{"compound": "(101)-oriented alpha-cristobalite SiO₂ with 4.9 surface NH₂ sites per nm²", "system": "band of the Si-N stretch of NH2 bonded to Si (mixed with the motion of the slab's own bonds; 3 modes per cell) at the reacting site before the step N-H* + Hf(NEtMe)4 → N-Hf(NEtMe)3* + HNEtMe, simulation cell of 1.6 nm²", "method": "r2SCAN+rVV10", "remark": "such values missed their lab check in r2SCAN+rVV10; one of several forms of this termination", "harmonic vibrational frequency (intensity-weighted average) [1/cm]": 891, "ν̃_harm with H replaced by ²H [1/cm]": 848}
{"compound": "otherwise hydrogen-terminated Si(111) surface", "system": "band of the rock of GeH3 bonded to Si (mixed with the motion of the slab's own bonds; 2 modes per cell) at the reacting site after the step GeH4(g) → GeH3* + H* (at two neighbouring top atoms (bare Si and bare Si)), simulation cell of 1.2 nm²", "method": "r2SCAN+rVV10", "remark": "the product may have lower forms; less sure, as it couples to atoms that were held", "harmonic vibrational frequency (intensity-weighted average) [1/cm]": 472, "ν̃_harm with H replaced by ²H [1/cm]": 399}
{"compound": "hydroxylated α-Al₂O₃(0001) with a bridging OH density of 15.3 nm⁻²", "system": "band of the bend of OH bonded to two Al and Hf (the lower in wavenumber of 2 such; 2 modes per cell) at the reacting site before the step O-HfCl3* + H2O → O-HfCl2(OH)* + HCl (earlier: HfCl4 binds at O-H and loses Cl as HCl), simulation cell of 1.4 nm²", "method": "r2SCAN+rVV10", "remark": "such values missed their lab check in r2SCAN+rVV10; less sure, as it couples to atoms that were held", "harmonic vibrational frequency (intensity-weighted average) [1/cm]": 859, "ν̃_harm with H replaced by ²H [1/cm]": 672}
{"compound": "β-Si3N4(0001) with 6.0 NH2 and 6.0 NH per nm²", "system": "gain peak (mostly the twist of NH2 bonded to two Si) in the infrared difference spectrum (after less before, reacting groups only, field normal to the surface, 20 cm-1 line width) of the step N-H* + MoCl5 → N-MoCl4* + HCl, 1.5 nm² cell", "method": "r2SCAN+rVV10", "remark": "such values missed their lab check in r2SCAN+rVV10; the product may have lower forms", "vibrational frequency in the harmonic approximation [1/cm]": 1135}
{"compound": "HfZrO4", "space_group": "Pc", "system": "C on O's site next to Mg on Hf's site, polar orthorhombic phase, Hf and Zr in alternate (001) planes, charge +2, at a 3-fold site of O, C1 symmetry, local vibrational mode: the 2nd highest of 3, mainly a stretch of O-C", "method": "RPBE at r2SCAN's lattice", "remark": "its lab check passed, but had no case like this", "vibrational frequency in the harmonic approximation [1/cm]": 1161}
{"compound": "monoclinic HfO₂", "space_group": "P2₁/c", "system": "C interstitial, charge +2, C1 symmetry, local vibrational mode: the highest of 3", "method": "PBEsol at r2SCAN's lattice", "remark": "its lab check passed, but had no case like this", "vibrational frequency in the harmonic approximation [1/cm]": 1251}
{"compound": "diamond-cubic Ge", "space_group": "Fd-3m", "system": "H–B complex (Hᵢ–B(Ge)), at the measured lattice, charge 0, C3v symmetry, local vibrational mode: the 2nd highest of 4, 2-fold degenerate", "method": "PBEsol", "harmonic frequency calculated in the 64-atom host supercell with one k-point [1/cm]": 595}
{"compound": "2H-MoS2", "space_group": "P63/mmc", "system": "C on S's site next to Cl on S's site, 2H polytype, at the measured lattice, charge -1, C3v symmetry, local vibrational mode: the 2nd highest of 2", "method": "PBEsol", "vibrational frequency in the harmonic approximation [1/cm]": 601}
{"compound": "gaseous SiH2Cl⁺", "system": "singlet, cation of: chlorosilyl radical", "method": "ωB97X-D3(BJ)", "harmonic frequency ω_1 (of 6 modes, lowest first) [1/cm]": 633, "harmonic frequency ω_2 (of 6 modes, lowest first) [1/cm]": 692, "harmonic frequency ω_3 (of 6 modes, lowest first) [1/cm]": 715, "harmonic frequency ω_4 (of 6 modes, lowest first) [1/cm]": 951, "harmonic frequency ω_5 (of 6 modes, lowest first) [1/cm]": 2332, "harmonic frequency ω_6 (of 6 modes, lowest first) [1/cm]": 2386}
{"compound": "4H-SiC", "space_group": "P63mc", "system": "interstitial H next to interstitial N, 4H polytype, charge 0, Cs symmetry, local vibrational mode: the 3rd highest of 8, mainly a stretch of C-N", "method": "HSE06 at r2SCAN's lattice", "vibrational frequency in the harmonic approximation [1/cm]": 1326}
{"compound": "β-Ga2O3", "space_group": "C2/m", "system": "Be on Ga's site next to interstitial H, charge +1, at a 4-fold site of Ga, C1 symmetry, local vibrational mode: the 2nd highest of 3, a bend or wag of H across its bond to O", "method": "HSE06 at r2SCAN's lattice", "vibrational frequency in the harmonic approximation [1/cm]": 1024}
{"compound": "monoclinic ZrO₂", "system": "H–F complex (Hᵢ–Fᵢ), charge +1, C1 symmetry, local vibrational mode: the 2nd highest of 2, a bend or wag of H across its bond to O", "method": "PBEsol at r2SCAN's lattice", "vibrational frequency in the harmonic approximation [1/cm]": 876}
{"compound": "w-AlN", "system": "O interstitial, charge 0, Cs symmetry, local vibrational mode: the only one", "method": "r²SCAN", "vibrational frequency in the harmonic approximation [1/cm]": 1053, "ω_harm (¹⁶O→¹⁸O at defect O) [1/cm]": 1018, "harmonic frequency ω with nitrogen-15 substituted for one nitrogen-14 atom at a distance of 1.47 Å from the defect's oxygen [1/cm]": 1042}